[PBEsol] ordered Sn0.2Si0.8C in P3m1, No. 156, N_C (site 3 of 5), 1 in every 20 substituted (remark: doubtful): energy of substitution = -0.57 eV
[PBEsol] AlBSb2 in R3m, No. 160, Si_B, 1 in every 7 substituted: energy of substitution = -0.57 eV